{"formula": "Li6NbPS8", "sg": "F-43m, cubic", "xc": "DFT-HSE06", "calculated energy gap [eV]": 3.93}